Computed values

| Compound | Symmetry | Method | Remark | Mixing enthalpy with respect to Fm-3m PbTe and Fm-3m PbS [meV per atom] |
|---|---|---|---|---|
| Pb4STe3 | Pm-3m | MACE-MPA-0 (machine-learned potential) | doubtful: the cell and its end members may not have kept one structure | 52.34 |